Calculations on an O atom (bonded to 1 Ga and 2 Zn; 3.32 Å from the defect) at an O vacancy holding two H (charge 0; as two H on metals; the missing O was bonded to 2 Ga and 1 Zn; nearest metals Zn at 1.7 Å, Ga at 1.9 Å, Ga at 2.1 Å, Ga at 3.1 Å and Zn at 3.3 Å) in amorphous InGaZnO_x (In/Ga/Zn molar ratio 1/2/1) with r²SCAN (remark: such values missed their lab check; a learned potential made the glass) yield a quadrupole coupling C_Q of ¹⁷O of 4.97 MHz and a field-gradient asymmetry η of 0.45.
Calculations on the reaction of one CoH(PF₃)₄, 2 SiHCl₃ and 3/2 H₂, all in the gas phase, to give one solid CoSi₂ plus 4 gaseous PF₃ and 6 gaseous HCl with rev-vdW-DF2 (remark: this method missed its lab check, putting depositions too far uphill) yield an electronic reaction energy of 5.13 eV, a reaction free energy with each gas at 1 bar (200 °C) of 0.90 eV, a reaction free energy with each gas at 1 bar (300 °C) of 0.09 eV and a reaction free energy with each gas at 1 bar (400 °C) of -0.72 eV.
Calculations on a Te self-interstitial in sphalerite-type cadmium(II) telluride (μ_tot(q = +2) = 0 μB, μ_tot(q = +1) = 1 μB) with HSE (remark: the same atoms are lower as another defect; such energies were too low in their lab check) yield a vertical emission energy if radiative (electron capture at charge +2) of 0.10 eV and a vertical photoionization energy (hole release from charge +2) of 1.41 eV.
Calculations on a loss peak (mostly the O-H stretch of OH bonded to Hf and Si) in the infrared difference spectrum (after less before, reacting groups only, field normal to the surface, 20 cm-1 line width) of the step O-H* + O-HfCl3* → (O)2HfCl2* + HCl (earlier: HfCl4 binds at O-H and loses Cl as HCl) on Si(100)-2×1 saturated with one OH and one H per dimer (OH groups aligned on one side of the row) (1.2 nm² supercell) with r2SCAN+rVV10 (remark: not checked against measurements; the product may have lower forms) yield an infrared intensity lost (per cell, as that of one line of the same height) of 17 km/mol.
Calculations on the reaction Al(CH₃)₂Cl* → Al(CH₃)Cl* + CH₃* on Al-terminated RuAl(100) precovered with 1.9 PF₃ per nm² (1.07 nm² surface supercell) with harmonic transition-state theory on rev-vdW-DF2 (remark: this method missed its lab check on clean surfaces' barriers; an adsorbed state may be short-lived; the surface itself rearranges; may be too fast, as any rise to the separated fragments isn't counted) yield a log10 of the forward rate constant in s⁻¹ (200 °C) of 6.0, a log10 of the forward rate constant in s⁻¹ (300 °C) of 7.4 and a log10 of the forward rate constant in s⁻¹ (400 °C) of 8.3.
Calculations on the ligand transfer F* + SnCl2 → Cl* + SnFCl, which hands Cl to a top Hf atom (originally bonded to 5 F and 3 O) on fluorinated monoclinic HfO2(-111), with 18.3 F per nm² (1.31 nm² cell) with r2SCAN+rVV10 (remark: not checked against measurements; the product has a lower form; the starting site has a lower form; the surface is metastable, as it has a lower form) yield a reaction energy (from the separated reactants to the separated products) of 2.37 eV.
Calculations on antipolar orthorhombic (Pbca) HfO2 with Al on 12.5% of the cation sites and Mo on 6.25% of the cation sites (stress-free, one quasi-random Hf26Al4Mo2O64 cell) with r²SCAN (remark: not checked against measurements) yield a shortest edge of the pseudocubic cell of 4.967 Å, a middle edge of the pseudocubic cell of 5.021 Å and a longest edge of the pseudocubic cell of 5.184 Å.
With DD-PBE0 on HSE06 geometries, we obtain for Al-site Zr adjacent to Al-site Zn in α-aluminum(III) oxide (R3̄c, rhombohedral) (spin-1/2 center with charge +1 and roughly C1 symmetry) a net spin on all the Al atoms of -0.02 electrons, a net spin on all the O atoms of 1.00 electrons, a net spin on all the Zn atoms of 0.02 electrons and a net spin on all the Zr atoms of 0.00 electrons.
With HSE, we obtain for a near-interface O_i at the GaN(0001)/Al₂SiO₅ interface (5.4 Å into the GaN from interface 2, the N face, (000-1), of GaN against Al2SiO5, bonded to 4 Ga at charge +2, bonded to 3 Ga at charge -2) (remark: one site in one model; the defect moves or rebonds away from this site) a net spin moment (charge state +1) of 1 μB, a length of the O atom's shortest bond, to Ga (charge state +1) of 2.003 Å, an intrinsic atomic orbital (IAO) charge of the O atom (charge state +1) of -0.70 e and a largest Hirshfeld spin of one atom, on N (charge state +1) of 0.53 μB.
Calculations on N-site P adjacent to Ga-site Mn in alpha-gallium mononitride (charge +1, spin 3/2, about Cs symmetry, nucleus: P with 1 Mn at 2.21 Å and 3 Ga at 2.25 to 2.26 Å, part of the defect, 2.21 Å from the atom with the most spin) with HSE (remark: the isotropic part lacks core polarization) yield an isotropic ³¹P hyperfine coupling a of -53.9 MHz and an axial ³¹P hyperfine coupling b (A∥ = a + 2b) of -24.0 MHz.
With HSE06-D3(BJ)//r2SCAN+rVV10 with a ωB97M-V cluster correction, we obtain for the etch step (*N)2(*NH)SiH + HF(g) + HF(g) → (*N)(*NH)SiHF + *NH + HF(g) (HF breaking the Si-N back bond (to *N), with a second HF as the proton's relay) on (0001) β-Si₃N₄ bearing 6.0 Si-H bonds and 6.0 NH groups per nm² (1.50 nm² supercell) (remark: r2SCAN+rVV10 missed its lab check on barriers) an activation barrier (from the adsorbed state) of 0.85 eV, a transition-state energy (relative to the separated reactants) of -0.05 eV and a reverse barrier (from the adsorbed products) of 0.30 eV.
Calculations on an extra Tl atom in amorphous Al2O3 (charge +1, mean over cells' lowest sites) with r²SCAN (remark: this method missed its lab check; a learned potential made the glass) yield a distance from Tl to its nearest atom of 2.49 Å.
Calculations on Cl substituted for Cu at the (211) twin boundary of θ-phase CuAl₂ (A = 0.74 nm² per solute) with GGA-PBEsol (remark: not checked against measurements; may depend strongly on the coverage; the solute relaxes over 1 Å off that site) yield a segregation energy from its most stable form, off the lattice sites beside an empty Cu site, in bulk CuAl2 (negative if bound) (most stable site) of -0.74 eV.
With transition-state theory on HSE06//r2SCAN+rVV10, we obtain for a single S adatom on monolayer 1T-PtS2 (remark: the same calculation in r2SCAN+rVV10 missed its lab check on barriers; the prefactor is assumed, and may be tenfold off) a rate per path of hopping in the easiest direction (25 °C) of 8.1e-12 s⁻¹, a rate per path of hopping in the easiest direction (100 °C) of 6.4e-07 s⁻¹, a rate per path of hopping in the easiest direction (250 °C) of 0.27 s⁻¹ and a rate per path of hopping in the easiest direction (400 °C) of 370 s⁻¹.
Calculations on a Ga atom (bonded to 5 O at 1.87 to 2.07 Å) in amorphous InGaZnO_x (In/Ga/Zn molar ratio 1/4/1) (defect-free, melt-quenched sample 4) with LAK on r2SCAN geometries (remark: such values missed their lab check; a learned potential made the glass) yield a quadrupole coupling C_Q of ⁷¹Ga of -19.0 MHz.
Calculations on Ga-site Co in indium gallium zinc oxide (InGaZnO₄) (P2/m, monoclinic) (Ga and Zn ordered in rows, charge -1, spin 3/2, about Cs symmetry, nucleus: O with 2 Zn at 1.94 Å, 1 Co at 2.00 Å and 1 Ga at 2.01 Å, 2.0 Å from the atom with the most spin) with PBEsol on HSE06 geometries yield an isotropic ¹⁷O hyperfine coupling a of -14.0 MHz, an axial ¹⁷O hyperfine coupling b (A∥ = a + 2b) of -3.39 MHz, a quadrupole coupling eQVzz/h of ¹⁷O of 0.95 MHz and a net spin on the atom (in its Voronoi cell) of 0.091 electrons.
With PBEsol on HSE06 geometries, we obtain for S on C's site next to S on C's site in C (Fd-3m) (charge +1, spin 1/2, about C2h symmetry, nucleus: C with 4 C at 1.51 to 1.56 Å, 2.56 Å from the atom with the most spin, mean of 4 alike) an isotropic ¹³C hyperfine coupling a of 8.96 MHz, an axial ¹³C hyperfine coupling b (A∥ = a + 2b) of 1.58 MHz and a net spin on the atom (in its Voronoi cell) of 0.013 electrons.
With r2SCAN with half a core hole, we obtain for an O atom (neighbours In at 2.08 Å (which has 5 O), In at 2.09 Å (4 O), In at 2.18 Å (6 O); 2.61 Å from the defect) at an O vacancy (charge 0; the missing O was bonded to 3 In and 1 Zn; nearest metals In at 1.7 Å, Zn at 1.9 Å, In at 2.5 Å, In at 2.6 Å and In at 3.2 Å) in amorphous InGaZnO_x (In/Ga/Zn molar ratio 2/1/3) (broadening = 1 eV, energy calibrated to expt. ZnO peak) (remark: not checked against measurements; a learned potential made the glass; includes a lasting rearrangement of the glass) a peak cross-section of the O K-edge absorption (1st of 3 peaks) of 0.85 Mb, a peak cross-section of the O K-edge absorption (2nd of 3 peaks) of 0.72 Mb and a peak cross-section of the O K-edge absorption (3rd of 3 peaks) of 0.75 Mb.
With r2SCAN on HSE06 geometries, we obtain for Ga-site Os in zinc blende gallium monoarsenide (F4̄3m, cubic) (charge 0, spin 1/2, about C3v symmetry, nucleus: Ga with 4 As at 2.45 Å, 8.09 Å from the atom with the most spin, mean of 3 alike) (remark: sensitive to the k-mesh) a net spin on the atom (in its Voronoi cell) of 0.006 electrons.
Calculations on the aqueous cleavage of the Si-O bond of Si(OH)3-OH by water (helped by F⁻) (associative pathway, 3 additional explicit waters, etchant concentration 1 mol/L) with LC-ωPBE-D3(BJ)/SMD//B3LYP-D4 (remark: this method missed its lab check) yield a Gibbs energy of the product complex relative to the separated reactants (25 °C) of 10.0 kJ/mol.
Calculations on the loss of one O atom from adsorbed HCO to the Mo(110) surface, leaving CH* and O*, at an oxygen precoverage of 10.7 atoms per nm² (1.12 nm² surface supercell) with RPBE//rev-vdW-DF2 (remark: the layer has a lower arrangement that the search missed) yield an activation barrier from the adsorbed reactant of 0.65 eV, a reverse activation barrier from the separately adsorbed products of 1.93 eV and an energy of the transition state less that on the clean surface, both relative to the gas of 0.83 eV.
With TASK, we obtain for a three-N-backbonded Ga dangling bond plus OH near the interface between SiO₂ and the polar faces of GaN (0.6 Å deep in GaN, interface 1, Ga-face (0001) GaN/SiO₂) (remark: one site in one model; one charge is only metastable; a lower structure may be missing; the passivant also bonds to other atoms; its depth differs with its charge; the same calculation in HSE06 missed its lab check) a transition level above valence band of GaN (+2/+1) of -0.94 eV and a transition level above valence band of GaN (+2/0) of -0.78 eV.
With HISS, we obtain for O-site N in anatase titanium(IV) oxide (I4₁/amd, tetragonal) (overall spin moment 1 μB when the defect charge is +4, 2 μB when it is +3, metastable arrangement when it is +4) (remark: it has rearranged away from the named sites; one charge is never the lowest (negative U); this method missed its lab check) a transition level above valence band (+4/+3) of 2.83 eV and a transition level below conduction band (+4/+3) of 1.63 eV.
With HSE06 ΔSCF, we obtain for a Si atom (bonded to 2 O at 1.64 Å, 1 C at 1.86 Å and 1 Si at 2.53 Å; 1.5 Å from the defect's centre; 1.0 Å into the amorphous SiO2 from the interface at the C face (000-1) of 4H-SiC) at an O vacancy (charge 0; 1.5 Å into the amorphous SiO2 from the interface at the C face (000-1) of 4H-SiC) in a stack of nitrided SiO₂ layer on the basal faces of 4H-SiC (remark: atoms' shifts narrowly missed their lab check; one small model of the interface; the frozen core made Si's shifts 12% too large in test molecules; includes this model's interface dipole) a core-level Si 2p binding-energy shift (relative to the mean line inside the 4H-SiC without the defect) of 1.17 eV.